DFT results

crystal & space group & functional & result \\
\hline
YAlTe & P4/nmm & r2SCAN+rVV10 & enthalpy of formation -0.86 eV/atom \\
LaPdO₂F & Pnma & r2SCAN meta-GGA & enthalpy of formation -2.48 eV/atom \\
YCu₅Al₇ & Imm2 & r2SCAN, from the optical spectrum & Drude plasma energy ħω_p 4.72 eV \\
HfSeS & P2₁/m & r2SCAN meta-GGA & total (electronic + ionic) dielectric constant used for polaron modeling 26.3 \\
SrSb₂ & P2₁/m & r2SCAN+rVV10 & V/N 31.9 Å^3/atom \\
Pt2CdZn & I4/mmm & r2SCAN meta-GGA & ρ 15.06 g/cm^3; cohesion energy 3.94 eV/atom; DOS(EF) 0.243 per eV per atom \\
NaAlSe2 & I4/mcm & r2SCAN+rVV10 & net spin moment 0.00 μB per atom \\
LiAg₃ & Pm-3m & phonons alone in PBEsol, at 300 K & electron mean free path λ (300 K) 30.9 nm \\
ordered Mg₀.₅Hg₀.₂₅Cd₀.₂₅ & Pmm2 & r2SCAN meta-GGA & enthalpy of formation -0.16 eV/atom \\
lithium monosilicide (LiSi) & Cmcm & r2SCAN meta-GGA & calculated band-gap energy 0.00 eV \\
NaBa₂Bi₃ & I4mm & r2SCAN+rVV10 & hyperbolic bandwidth 1.51 eV; chroma 8; CIELAB lightness 62; colour coordinate a* 5; colour coordinate b* -6; smallest principal value of ħω_p 0.32 eV \\
BaSrNb₂O₆ & P4/mmm & r2SCAN meta-GGA & photon-energy span of the optically clear window above the lowest-lying plasmon mode 0.54 eV; hyperbolic bandwidth 0.00 eV; chroma 82; CIELAB lightness 58; colour coordinate a* 62; colour coordinate b* 54 \\